DFT results

Within r2SCAN, a lead atom occupying a hafnium lattice site in monoclinic HfO2 (charge -2, atom: O with 2 Hf at 1.95 to 2.05 Å and 1 Pb at 2.27 Å, 2.3 Å from the defect) is found to have an O Bader charge q (ground state) of -1.26 e and an O Bader charge variation ΔQ with respect to the perfect lattice of 0.03 e.
Within r2SCAN, a vacancy of O next to a vacancy of O in α-quartz SiO2 (P3221) (charge 0) (remark: the vacancy's electrons may be shared out unevenly) is found to have a QTAIM charge of a single O atom 1.4 Å away from the defect centre of -1.62 e, a QTAIM charge of a single Si atom 1.9 Å away from the defect centre of 2.44 e, a QTAIM charge of a single Si atom 2.0 Å away from the defect centre of 2.46 e, a QTAIM charge of a single Si atom 2.1 Å away from the defect centre of 2.45 e, a QTAIM charge of a single O atom 2.3 Å away from the defect centre of -1.63 e and a QTAIM charge of a single O atom 2.4 Å away from the defect centre of -1.61 e.
A surface O atom (bonded to 3 Al, and to Hf of the adsorbate; level with the adsorbate-free surface's top heavy atom; one of 3 alike) beside reacted HfI4 (split into HfI3 (on Al and O) and I (on Al)) on clean α-Al2O3(0001) (at a coverage of 0.73/nm²) was studied in r2SCAN on r2SCAN+rVV10 geometries (remark: other products may be lower), where its ground-state QTAIM charge of O equals -1.54 e and its Bader charge on core-ionised O, counting the hole's positive charge equals -0.92 e.
A silicon–zinc defect pair (Si_Ga–Zn_Ga) in monoclinic InGaZnO4 (No. 10) (Ga and Zn ordered in rows, charge 0, atom: O with 1 Si at 1.64 Å and 2 Zn at 2.03 to 2.13 Å, 1.6 Å from the defect) was studied in r2SCAN, where its O Bader charge q (ground state) equals -1.50 e and its O Bader charge variation ΔQ with respect to the perfect lattice equals -0.20 e.